| Formula | Space group | Case | Functional | Remark | Work function Φ [eV] |
|---|---|---|---|---|---|
| Pd4AuCu | - | (110) film, film thickness ~12 Å | optPBE-vdW | - | 5.38 |
| Y3Pd2 | P4/mbm | (100) slab, t_film = 3.8 Å | optB88-vdW | - | 3.31 |
| Sb2Te3 | - | substitutional Pb impurity at the Sb site (Pb_{Sb}) in a sheet, dopant: Pb, 25% | LAK | doubtful | 5.08 |
| GdRu2B2 | Fddd | (010) slab, t_film = 4.4 Å | r2SCAN | - | 3.92 |